Calculated properties

| compound | system | method | remark | lowest of the three local vibrational mode (LVM) frequencies of O in the frozen host [cm-1] | ν2 of O (fixed host, ν1 ≤ ν2 ≤ ν3) [cm-1] | O vibrational frequency (frozen host, highest of three modes) [cm-1] |
|---|---|---|---|---|---|---|
| additional O atom in a-W2N | strongest binding site in one cell, W neighbor distances 2.00/2.06/2.10/2.11 Å | r2SCAN | a learned potential made the glass | 445 | 545 | 595 |